As measured, HfS3 (P21/m) has a density of 5.7 g/cm³. At the r2SCAN+rVV10 level, HfS₃ (#11) shows a density of 5.58 g cm⁻³, an energy above the convex hull of competing phases of -39 meV/atom and a cohesive energy (E_coh) of 5.37 eV/atom.
According to rev-vdW-DF2, HfTe₃ (#11) has a density of 8.08 g cm⁻³, an energy above the convex hull of competing phases of -7 meV/atom and a density of states at the Fermi level of 0.34 per eV per atom.
At the rev-vdW-DF2 level, Hg₂IBr (#107) shows a density of 7.56 g cm⁻³ and an energy above the convex hull of competing phases of 3 meV/atom.
At the r2SCAN meta-GGA level, YRhH4 (C2/m) shows a density of 5.83 g cm⁻³, a cohesive energy (E_coh) of 3.67 eV/atom and a density of states at the Fermi level of 0.201 per eV per atom.
At the r2SCAN+rVV10 level, AcTe (#225) shows a density of 7.94 g cm⁻³, an energy above the convex hull of competing phases of -109 meV/atom, a cohesive energy (E_coh) of 4.94 eV/atom and a density of states at the Fermi level of 0.62 per eV per atom.
At the r2SCAN+rVV10 level, Cs₄BaI₆ (#12) shows a density of 3.70 g cm⁻³, an energy above the convex hull of competing phases of 73 meV/atom and a cohesive energy (E_coh) of 3.09 eV/atom.
According to r2SCAN meta-GGA, MgIn (#221) has a density of 5.06 g cm⁻³, an energy above the convex hull of competing phases of 40 meV/atom, a cohesive energy (E_coh) of 2.15 eV/atom and a density of states at the Fermi level of 0.37 per eV per atom.
Experimentally, WOCl4 (I4) has a density of 3.95 g/cm³ (tetragonal). At the rev-vdW-DF2 level, WOCl₄ (#79) shows a density of 4.04 g cm⁻³.
According to r2SCAN meta-GGA, alpha-NaFeO2-type SrHfN2 (R-3m) has a density of 8.56 g cm⁻³, an energy above the convex hull of competing phases of 17 meV/atom and a cohesive energy (E_coh) of 6.03 eV/atom.
According to r2SCAN meta-GGA, Ti₂RuC (#107) has a density of 6.77 g cm⁻³, an energy above the convex hull of competing phases of 125 meV/atom, a cohesive energy (E_coh) of 6.60 eV/atom and a density of states at the Fermi level of 0.07 per eV per atom.
In the lab, TiB (Pnma) shows a cohesive energy of 279 kcal/mol (298 K). In the lab, TiB (orthorhombic, Pnma) shows a density of 4.56 g/cm³ (theoretical density). According to r2SCAN meta-GGA, Bf-TiB has a density of 4.60 g cm⁻³, an energy above the convex hull of competing phases of -14 meV/atom, a cohesive energy (E_coh) of 6.31 eV/atom and a density of states at the Fermi level of 0.46 per eV per atom.
According to optB86b-vdW, LiCu (#166) has a density of 4.66 g cm⁻³, an energy above the convex hull of competing phases of 55 meV/atom and a density of states at the Fermi level of 0.33 per eV per atom.